Simulation summary

Formula & Space group & System & Method & Result \\
\hline
LaYInGa & P4mm & neutral In-on-La antisite, 32 atoms per supercell & MS1 & DOS within ~0.4 eV of E_F 0.597 states/eV per atom \\
Ni5Al3 & Cmmm & Au substitutional on Ni (next to 6 Al and 6 Ni), 1 out of 20 & r2SCAN & DOS within ~0.4 eV of E_F 0.454 states/eV per atom \\
Au3Ag12Cu & P4/mmm & Hg substitutional on Au (site 1 of 2), 1 out of 6 & HSE06 & DOS within ~0.4 eV of E_F 0.245 states/eV per atom \\
ScCo6Ge6 & P6/mmm & - & LDA & DOS within ~0.4 eV of E_F 0.721 states/eV per atom \\
Ca9In4N & P-1 & neutral Ca vacancy (13-fold site), 28 atoms per supercell & r2SCAN & DOS within ~0.4 eV of E_F 0.607 states/eV per atom \\
Ti2Nb2CN3 & P4/mmm & - & r2SCAN+D3(BJ)-ATM & DOS within ~0.4 eV of E_F 0.426 states/eV per atom \\
Co2Pd7Ni5 & P3m1 & - & PBEsol & DOS within ~0.4 eV of E_F 1.413 states/eV per atom; near-E_F spin polarization -59.15 %; maximum site-projected spin moment 2.018 Bohr magnetons \\
Pt6CuSb & P4/mmm & - & HSE06 & DOS within ~0.4 eV of E_F 0.509 states/eV per atom \\
La2IrAgZn & P-1 & neutral Ag-on-Ir antisite, 30 atoms per supercell & rev-vdW-DF2 & DOS within ~0.4 eV of E_F 0.718 states/eV per atom \\
YPd5Al & P4/mmm & Ag substituting for Pd (12-fold site), 1 in 20 & optPBE-vdW & DOS within ~0.4 eV of E_F 0.310 states/eV per atom \\
Y3Zn4Al7 & C2/m & Mg substituting for Zn (9-fold site), 1 in 12 & r2SCAN+SOC & DOS within ~0.4 eV of E_F 0.337 states/eV per atom \\
Au5Sn2Sb2 & C2/m & - & GAM & DOS within ~0.4 eV of E_F 0.405 states/eV per atom \\
Hf8C3N2 & C2/m & neutral C vacancy (site 2 of 2), 26-atom cell & optB88-vdW & DOS within ~0.4 eV of E_F 0.527 states/eV per atom \\
Ti3TaIn2C2 & P3m1 & - & r2SCAN & DOS within ~0.4 eV of E_F 0.352 states/eV per atom \\
GdCu2O4 & I41/a & neutral interstitial H, 28 atoms per supercell & r2SCAN & DOS within ~0.4 eV of E_F 0.181 states/eV per atom; near-E_F spin polarization 88.45 %; net spin magnetisation per cell 33 Bohr magnetons; maximum site-projected spin moment 6.949 Bohr magnetons \\
Hf2Ni3CuAl2 & P3m1 & - & r2SCAN & DOS within ~0.4 eV of E_F 0.452 states/eV per atom \\
NiGa2Al & P21/m & neutral Al vacancy, 24-atom cell & HSE06 & DOS within ~0.4 eV of E_F 0.248 states/eV per atom \\
VNi5In & P4/mmm & neutral Ni vacancy (12-fold site), 28 atoms per supercell & SOGGA11 & DOS within ~0.4 eV of E_F 0.730 states/eV per atom \\
NiAg2Zn5 & I4/mmm & neutral Zn vacancy (13-fold site), 32 atoms per supercell & PBEsol & DOS within ~0.4 eV of E_F 0.274 states/eV per atom \\
Ti2In5 & P4/mbm & Zr substitutional on Ti, x_Zr = 25% & r2SCAN & DOS within ~0.4 eV of E_F 0.604 states/eV per atom \\
Ge5Te6 & C2/m & Sb substituting for Ge (site 2 of 3), 1 in 15 & HSE06 & DOS within ~0.4 eV of E_F 0.389 states/eV per atom \\
ZrPd2Cu & Pmmn & Ta substitutional on Zr, 1 out of 8 & PBEsol & DOS within ~0.4 eV of E_F 0.426 states/eV per atom \\
Pt3B & P2221 & - & HSE12s & DOS within ~0.4 eV of E_F 0.348 states/eV per atom \\
BaAg2ZnF8 & P-1 & neutral native F interstitial, 36 atoms per supercell & optB88-vdW & DOS within ~0.4 eV of E_F 0.377 states/eV per atom \\
MgLaPd2Ga & I-4m2 & neutral Ga vacancy, 25 atoms per supercell & PBEsol & DOS within ~0.4 eV of E_F 0.553 states/eV per atom \\
Ta3Ge2 & P4/mbm & - & r2SCAN & DOS within ~0.4 eV of E_F 0.466 states/eV per atom \\
W3VS5Se3 & Pm & neutral Se vacancy (site 1 of 3), 24 atoms per supercell & rev-vdW-DF2 & DOS within ~0.4 eV of E_F 0.337 states/eV per atom \\
HfZn8 & I4/mmm & neutral Zn vacancy (next to 2 Hf and 10 Zn), 27 atoms per supercell & SOGGA & DOS within ~0.4 eV of E_F 0.350 states/eV per atom \\
CoNiAs & P-62m & - & r2SCAN & DOS within ~0.4 eV of E_F 0.794 states/eV per atom \\
ordered Zr0.25Ti0.75PtSi & Pm & neutral Pt vacancy (site 3 of 4), 24 atoms per supercell & r2SCAN & DOS within ~0.4 eV of E_F 0.435 states/eV per atom \\
TiNb2TaC4 & P4/mmm & - & rev-vdW-DF2 & DOS within ~0.4 eV of E_F 0.350 states/eV per atom \\
Mn2Ge & P63/mmc & Ga substitutional on Mn (11-fold site), 1 out of 24 & r2SCAN+rVV10 & DOS within ~0.4 eV of E_F 0.553 states/eV per atom; near-E_F spin polarization -27.74 %; net spin magnetisation per cell 74.51 Bohr magnetons; maximum site-projected spin moment 3.572 Bohr magnetons \\